DFT results

According to DFT-r2SCAN, rhombohedral Cd4HgS5 (space group R3m) has an electron effective mass of 0.12 m₀.
According to r²SCAN+D3(BJ), monoclinic Bi3SbTe4Br4 (space group Cm) has an electron effective mass of 0.51 m₀.
According to DFT-r2SCAN, cubic ScAlF6 (space group Fm-3m) (remark: doubtful) has an electron effective mass of 6.72 m₀.
At the DFT-r2SCAN level, orthorhombic In2AlAs3 (space group C2221) shows an electron effective mass of 0.06 m₀.
According to DFT (LDA), orthorhombic Al4AsSb3 (space group Pmm2) has an electron effective mass of 0.12 m₀.
At the DFT-PBEsol level, LiZrRuSb (space group F-43m) shows an electron effective mass of 0.51 m₀.
At the mBEEF level, monoclinic CsLiZnS2 (space group C2/c) shows an electron effective mass of 0.34 m₀.
According to N12, tetragonal ZnAc2O4 (space group I4/mmm) has an electron effective mass of 0.51 m₀.
According to DFT-HSE06, GaAl2P2N (space group Imm2) has an electron effective mass of 0.26 m₀.
At the DFT-PBEsol level, monoclinic NaAgO2 (space group C2/c) (remark: doubtful) shows an electron effective mass of 1.39 m₀.
According to TASK, tetragonal BaSrLa4Zn2O10 (space group I422) has an electron effective mass of 0.94 m₀.
According to PBEsol+D3(BJ), rhombohedral CaZnAsI (space group R-3m) has an electron effective mass of 0.15 m₀.
According to DFT-HSE06, trigonal CaBiAsO6 (space group P312) has an electron effective mass of 0.46 m₀.
According to DFT-PBEsol, monoclinic Sr2CN2BrI (space group Cm) has an electron effective mass of 0.40 m₀.
According to optB88-vdW, hexagonal ScTlSe2 (space group P63/mmc) (remark: doubtful) has an electron effective mass of 0.41 m₀.
At the DFT-HSE06 level, triclinic CdGa2S3Se (space group P1) shows an electron effective mass of 0.21 m₀.
According to HISS, rhombohedral PbZn4S2Se3 (space group R3m) has an electron effective mass of 0.89 m₀.
According to DFT-r2SCAN, InGaSe2I2 (space group Cm) has an electron effective mass of 0.35 m₀.
At the DFT-r2SCAN level, monoclinic Mg2Bi2O7 (space group C2/m) shows an electron effective mass of 0.25 m₀.
According to MN15-L, tetragonal Mg2HgZn2Se5 (space group I-4m2) has an electron effective mass of 0.17 m₀.
At the HISS level, orthorhombic K2CaCdBiSb (space group I212121) shows an electron effective mass of 0.12 m₀.
According to DFT-HSE06, orthorhombic Cs2TaNbO6 (space group Imm2) has an electron effective mass of 0.95 m₀.
At the r²SCAN+D3(BJ) level, rhombohedral KB2SbO6 (space group R-3) shows an electron effective mass of 0.81 m₀.
According to TASK, tetragonal GaAl4As5 (space group I-4) (remark: doubtful) has an electron effective mass of 0.32 m₀.
At the r²SCAN+rVV10 level, monoclinic NaCd2InSe3S (space group Cm) shows an electron effective mass of 0.16 m₀.
According to rev-vdW-DF2, Na2GeBr4 (space group Cmmm) has an electron effective mass of 0.54 m₀.
At the WC level, rhombohedral KHBr2 (space group R-3m) shows an electron effective mass of 0.44 m₀.
According to WC, orthorhombic Na3HF2 (space group Immm) has an electron effective mass of 0.71 m₀.
At the DFT-PBEsol level, monoclinic Li2LuBiTe4 (space group P2/m) (remark: doubtful) shows an electron effective mass of 0.23 m₀.
At the r²SCAN+rVV10 level, rhombohedral FeAuF6 (space group R-3) shows an electron effective mass of 2.43 m₀.
At the BEEF-vdW level, rhombohedral Pb3CdSe2Te2 (space group R-3m) shows an electron effective mass of 0.16 m₀.
At the DFT-r2SCAN level, tetragonal Mg3Cd3S4Se2 (space group P4mm) shows an electron effective mass of 0.30 m₀.